Computed values

SiH4 adsorbed on Ni/Si-terminated NiSi(111) precovered with 1.3 iPr-amd per nm², 1.54 nm² cell, iPr-amd: N,N'-diisopropylacetamidinate | RPBE//rev-vdW-DF2 (remark: the same calculation in rev-vdW-DF2 missed its lab check on clean surfaces; an adsorbed state may be short-lived; the clean surface's cell may differ in width) | change in E_ads with respect to the pristine surface (positive = less strongly bound) 0.03 eV
CH3CH(CH3)O(a) → CH3CH(CH2)O(a) + H(a) on Ti5Si3(0001)-Si/Ti | r2SCAN+rVV10//rev-vdW-DF2 (remark: the same calculation in rev-vdW-DF2 missed its lab check; run without spin, with rev-vdW-DF2's change with spin added; the program warned about an electronic state; further bonds break past the saddle) | intrinsic activation energy of the surface step, from the adsorbed reactant 1.06 eV
In2O3 with an amorphous structure, O atom (bonded to 3 In; 3.49 Å from the defect) at interstitial H (charge -1; as a hydroxyl; nearest metals In at 2.7 Å, In at 2.8 Å, In at 2.9 Å, In at 3.2 Å and In at 3.7 Å) | HSE06 on r2SCAN geometries (remark: such values missed their lab check; a learned potential made the glass; metals trap two of the electrons, and in HSE06 such forms are almost never as stable as charge +1) | ¹⁷O quadrupole coupling constant (C_Q) 5.22 MHz
amorphous In-Ga-Zn oxide (In:Ga:Zn = 4:1:1), Ga atom (bonded to 5 O; 3.61 Å from the defect) at an O vacancy (charge 0; the missing O was bonded to 3 In; nearest metals In at 1.7 Å, In at 2.1 Å, In at 2.5 Å, In at 3.1 Å and In at 3.1 Å) | LAK on r2SCAN geometries (remark: such values missed their lab check; a learned potential made the glass; it may ionize in a larger cell) | NQCC C_Q for Ga-71 -16.9 MHz
mono-F-terminated Ge(111), one F per top-layer Ge, etch step Cl2(g) → Cl (on its neighbour Ge) + Cl (on the site's own Ge), with the surface's Ge-Ge (the named bond) parted (the first reaction of Cl2 near the Ge-Ge back bond of (*Ge)2GeF2; once the site has reacted with 1 F2), surface unit cell of 1.25 nm² | RPBE//r2SCAN+rVV10 (remark: not checked against measurements; an adsorbed atom starts beneath the surface) | adsorption energy of the reactant in the initial state, negative when bound 0.26 eV | reaction energy from the separated reactants to the product -0.80 eV
bare Ta(110), Cl atom (bonded to 3 Ta of the surface) of the adsorbed product of the step BCl3 → BCl2* + Cl*, coverage 0.81 per nm² | r2SCAN ΔSCF on r2SCAN+rVV10 geometries (remark: its lab check passed, but had no case like this; the product may have lower forms) | Cl 2p3/2 binding energy (referenced to the Fermi level, calibrated to one measured line) 199.71 eV
deposition of solid W from gaseous W(C6H6)2 and O2 by W(C6H6)2 + 6 O2 → W + 12 CO + 6 H2, with all other species gaseous | RPBE//rev-vdW-DF2 (remark: this method missed its lab check, putting depositions too far uphill) | E_elec(products) − E_elec(reactants) -12.58 eV | reaction Gibbs energy at 200 °C with all gaseous species at partial pressures of 1 bar -22.09 eV | reaction Gibbs energy at 300 °C with all gaseous species at partial pressures of 1 bar -23.74 eV | reaction Gibbs energy at 400 °C with all gaseous species at partial pressures of 1 bar -25.40 eV
(0001) facet of LaF3, ligand transfer F* + GaCl3 → Cl* + GaFCl2, which hands Cl to a top La atom (originally bonded to 9 F), surface unit cell of 1.33 nm² | HSE06-D3(BJ)//r2SCAN+rVV10 (remark: r2SCAN+rVV10 missed its lab check on barriers; a higher saddle may lie on the way; a lower path may exist) | activation energy Ea, referenced to the adsorbed state 1.12 eV | transition-state energy relative to the separated reactants -0.70 eV | reverse barrier from the adsorbed products 0.25 eV
fluorinated ZnO(10-10) surface of wurtzite, 11.9 F per nm², surface F atom (bonded to Zn, and to Hf of the adsorbate; 0.3 Å below the adsorbate-free surface's top heavy atom) beside intact adsorbed HfCl4, adsorbate coverage of 0.75 per nm² | r2SCAN on r2SCAN+rVV10 geometries (remark: the surface is metastable, as it has a lower form; at best metastable, as a reacted form is lower; a bond of the surface opens) | ground-state Bader charge of F -0.76 e | q_Bader(F) with the core hole (hole charge included) -0.04 e
interstitial O near the interface of amorphous HfO2 on amorphous Al2O3, 5.1 Å into the amorphous Al2O3 from interface 2, bonded to 2 O at charge +2, bonded to 3 Al at charge -2 | hybrid DFT (HSE06) (remark: one site in one model; the defect moves or rebonds away from this site) | net spin moment, q = 0 0.00 μ_B | O–Al bond length, the shortest bond of the O atom, in charge state 0 1.797 Å | IAO charge of the O atom, charge state 0 -0.89 e
amorphous In-Zn oxide (In:Zn = 1:2), O atom (bonded to 2 In and 2 Zn; 2.83 Å from the defect) (the lower in shift of 2 such) at an O vacancy holding one H (charge -1; as H on metal; the missing O was bonded to 1 In and 3 Zn; nearest metals Zn at 1.9 Å, Zn at 2.1 Å, In at 2.3 Å, Zn at 2.4 Å and Zn at 2.8 Å) | DFT (r2SCAN) (remark: not checked against measurements; a learned potential made the glass; it may ionize in a larger cell; metals trap two of the electrons, and in HSE06 such forms are almost never as stable as charge +1; without the cell's charged background, about 0.2 eV higher per unit of positive charge; with the core hole its sign may differ) | initial-state oxygen 1s core-electron binding energy minus its mean value in the film without defects 0.34 eV | defect-induced initial-state shift in the O 1s binding energy of the same atom 0.18 eV
Al dangling bond (backed by three N) with added NH2 near the interface of Si3N4 on the polar faces of Al0.25Ga0.75N, interface 1: metal-face Al0.25Ga0.75N(0001)/Si3N4, 0.7 Å into Al0.25Ga0.75N | DFT (r2SCAN) (remark: one site in one model; the site was built around H, so may be tight; a lower structure may be missing; its depth differs with its charge; not checked against measurements) | ΔE_rxn for passivation against N2 and H2 molecules at a mid-gap EF of Al0.25Ga0.75N (negative exothermic) -1.03 eV | passivation reaction energy (negative if exothermic) from NH3, releasing 1/2 H2, Fermi level at mid-gap of Al0.25Ga0.75N -0.04 eV
amorphous Si3N4 with 4.3 NH2 and 4.3 NH per nm², etch step (*N)3Si(NH2) + HF(g) + NH3(g) → (*N)2SiF(NH2) + *NH + NH3(g) (HF breaking the Si-N back bond, with NH3 as the proton's relay), at the Si that starts bonded to N at 1.73, N at 1.73, N at 1.79 and N at 1.79 Å, whose 1.79 Å bond breaks, 1.16 nm² cell | RPBE//r2SCAN+rVV10 (remark: r2SCAN+rVV10 missed its lab check on barriers; a higher saddle may lie on the way; a lower path may exist; its edge-sharing tetrahedra may be unusually reactive; one patch of a glass that a learned potential made; one site of one small amorphous model; other bonds change too; the saddle covers only a later part of the step; the surface is metastable, as it has a lower form) | forward barrier from the adsorbed state 1.06 eV | transition-state energy relative to the separated reactants 0.38 eV | largest forward energy span between any two states of the reaction profile, including desorption 1.06 eV
amorphous In-Ga-Zn oxide (In:Ga:Zn = 2:1:3), O atom (of a hydroxyl; neighbours In at 2.15 Å (which has 6 O), In at 2.17 Å (5 O), In at 2.40 Å (6 O); H at 0.994 Å; 0.99 Å from the defect) at interstitial H (charge +1; as a hydroxyl; nearest metals In at 2.6 Å, Ga at 2.6 Å, In at 2.7 Å, In at 3.1 Å and In at 3.2 Å) | LAK with a full core hole on r2SCAN geometries (remark: such values missed their lab check; a learned potential made the glass; includes a lasting rearrangement of the glass) | E_onset(with defect) − E_onset(without defect) for the same atom's O K-edge absorption 2.09 eV | defect-induced shift of the same atom's O K-edge absorption centroid 1.20 eV
hydroxylated monoclinic HfO2(001), with 7.6 bridging OH per nm², band of the O-H stretch of OH bonded to two Hf (2 modes per cell) at the reacting site after the step O-H* + O-HfCl3* → (O)2HfCl2* + HCl (earlier: HfCl4 binds at O-H and loses Cl as HCl; one surface proton had also moved), 1.1 nm² cell | rev-vdW-DF2 (remark: not checked against measurements; the product may have lower forms) | infrared intensity per cell for polarization perpendicular to the surface 16 km/mol
adsorbate-free Ir(111), band of the bend of IrH bonded to 9 Ir (2 modes per cell) at the reacting site after the step OH* → O* + H* (earlier: OH is adsorbed alone), 1.0 nm² supercell | r2SCAN+rVV10 (remark: such values missed their lab check in r2SCAN+rVV10; the product may have lower forms) | mean harmonic wavenumber weighted by IR intensity 424 cm^-1 | harmonic frequency with H replaced by D 301 cm^-1
magnesium-doped InAlP2 (P-4m2) with [Mg_Al] = 1.4×10²¹ cm⁻³ (12.5% of that sublattice), chemically ordered alloy, periodic neutral impurities, r2SCAN lattice of the undoped host, spin-orbit coupling neglected | LAK on r2SCAN geometries (remark: not checked against measurements) | shift of the valence band maximum on doping, referenced to the host atomic cores 0.070 eV | VBM spectral weight 97 % | proportion of the VBM wavefunction residing on Mg 0.5 % | ΔEC on doping (host-core aligned) 0.086 eV | band-unfolding weight of the CBM state 98 % | Mg contribution to the conduction band minimum 0.6 %
CH3 adsorbed on the (111) surface of Rh precovered with 2.5 Me-amd per nm², 1.57 nm² cell, Me-amd: N,N'-dimethylacetamidinate | optB88-vdW//rev-vdW-DF2 (remark: the same calculation in rev-vdW-DF2 missed its lab check on clean surfaces) | binding energy to the surface (negative if bound) -1.96 eV
SiN(CH3)2 on the Co/Si-terminated (110) surface of CoSi2 | rev-vdW-DF2 | shortest Si–Co bond length between adsorbate and surface 2.53 Å | shortest Si_ads–Si_surf distance 2.62 Å | C–N bond length in the adsorbate 1.45 Å | N–Si bond length in the adsorbate 1.72 Å
S adsorbed on Pt(111), most favorable site, 2.1 S atoms nm⁻² | rev-vdW-DF2 | maximum host-atom displacement 0.12 Å | host strain energy E_strain 0.20 eV
single Pd adatom on bare C54-TiSi2(001), not restricted to non-reactive adsorption | r2SCAN+rVV10 (remark: this method missed its lab check; may include a change of the surface itself; it reacts with the surface, and a lower structure may well be missing; the thin slab distorts; the surface is metastable, as it has a lower form) | Eb = E_slab + E_atom − E_slab+atom 5.59 eV
TiN (No. 225), cleavage along a (100) plane doped with Fe at Ti sites, 2.79 Fe/nm² (1 per 4 in-plane primitive cells), charge-neutral cell, cleaved between planes 2.12 Å apart, Ti and N in the outermost layer of both faces | PBEsol on rescaled r2SCAN geometries (remark: not checked against measurements) | W_sep(with Fe) − W_sep(pure) per Fe atom for rigid cleavage -0.24 eV | ideal cleavage strength (rigid separation, estimated at the opening where the r2SCAN stress peaks) 32.4 GPa | relative change in maximum cleavage stress with respect to the pristine crystal, estimated at the separation where the r²SCAN traction peaks -3.4 %
clean GaAs(110), reaction PH3(g) → PH2* + H* (dissociative adsorption; PH2 goes to the Ga atom and H to the As atom) at two top atoms that face each other across a trough (bare Ga and bare As), 1.35 nm² cell | transition-state theory on HSE06-D3(BJ)//r2SCAN+rVV10 (remark: r2SCAN+rVV10 missed its lab check on barriers) | log10(rate/s⁻¹) per free site from the gas at 1 Torr, 400 °C 4.2 | log10(rate/s⁻¹) per free site from the gas at 1 Torr, 550 °C 3.9 | log10(rate/s⁻¹) per free site from the gas at 1 Torr, 700 °C 3.7 | log10[k(400 °C)/s⁻¹], starting from the adsorbed state 7.8 | log10[k(550 °C)/s⁻¹], starting from the adsorbed state 8.6 | log10[k(700 °C)/s⁻¹], starting from the adsorbed state 9.2
theta-Al2O3 (010) slab model (space group C2/m, 10 cation layers, no substrate), Miller indices referred to a 11.8 × 2.9 × 5.6 Å cell, 6 H2O adsorbed per 64 Å² surface cell on each side | r2SCAN+rVV10 (remark: not checked against measurements) | mean bond length in cation plane 1 from each surface, averaged over both sides 1.842 Å | mean bond length in cation plane 2 from each surface, averaged over both sides 1.843 Å | mean bond length in cation plane 3 from each surface, averaged over both sides 1.851 Å | mean bond length in cation plane 4 from each surface, averaged over both sides 1.849 Å | mean bond length in cation plane 5 from each surface, averaged over both sides 1.850 Å
GaN(0001) with 3 Cl per 4 outermost Ga atoms, ligand transfer Cl* + HCOOH → HCOO* + HCl, which hands HCOO to a top Ga atom (originally bonded to 3 N and 2 Cl), surface unit cell of 1.05 nm² | rev-vdW-DF2//r2SCAN+rVV10 (remark: not checked against measurements; the polar slab has an unscreened field) | adsorption energy of the reactant in the initial state, negative when bound -0.45 eV | energy change of reaction at infinite separation of reactants and products, using the lowest-energy form of the surface found -0.44 eV
gas-phase dissociative ionization e⁻ + RhCp(NH3) → RhCp + NH3⁺ + 2 e⁻ | CCSD(T)//ωB97X-D3(BJ) (remark: not checked against measurements) | thermochemical threshold at 0 K 11.30 eV
MoO(CH3)2Cl2···Al(CH3)2Cl product complex formed by gas-phase ligand exchange between MoO(CH3)Cl3 and Al(CH3)3, singlet spin state | ωB97X-D3(BJ) | S − S(separated reactants) at 298 K and 1 bar -181.9 J/(mol K) | chlorine–aluminum interatomic distance for the additional bond joining the reactants 2.36 Å | Mayer bond order for the additional inter-reactant Cl-Al bond 0.48 | net charge of the first reactant fragment from Hirshfeld population analysis 0.06 e
one adsorbed F atom on the bare (110) surface of InP | HSE06+D3(BJ)//r2SCAN+rVV10 (remark: not checked against measurements) | Eb of the adatom relative to the free atom (negative = bound) -3.117 eV
the product complex of the gas-phase ligand exchange RhCl(PF3)2 + SiH2I2 → RhI(PF3)2 + SiH2ClI, singlet | PW6B95-D3(BJ)//ωB97X-D3(BJ) (remark: not checked against measurements) | ΔH_298 with respect to the isolated reactants -151.5 kJ/mol
gaseous Sb(NEtMe)2(OH), name: bis(ethylmethylamido)(hydroxo)antimony | G0W0@ωB97X-D3(BJ)//ωB97X-D3(BJ) | binding energy of occupied level 1, counted from the highest, with levels of like energy grouped 8.1 eV
amorphous In-Ga-Zn oxide (In:Ga:Zn = 2:3:1), Ga atom (with a share of the trapped electrons; neighbours O at 1.87, 1.89 and 1.93 Å; nearest metal In at 2.69 Å; 1.6 Å from the defect) at an O vacancy (charge 0; the missing O was bonded to 1 In and 2 Ga; nearest metals Ga at 1.6 Å, In at 1.7 Å, Ga at 2.8 Å, Ga at 3.2 Å and Ga at 3.6 Å) | DFT (r2SCAN) (remark: such values missed their lab check; a learned potential made the glass; includes a lasting rearrangement of the glass) | NQCC C_Q for Ga-71 -13.1 MHz | EFG asymmetry parameter η 0.41
free-standing rock-salt (Fm-3m) MgO(100) slab with 7 cation layers, 1 Ba_Mg in a bare 3×3 cell of 79 Å², dopants in the innermost layers | LDA on r2SCAN+rVV10 geometries (remark: not checked against measurements) | solution energy (taking up rock-salt BaO and giving off rock-salt MgO) 4.855 eV per Ba | doping-induced change in vacuum-level offset (absolute value) 0.00 eV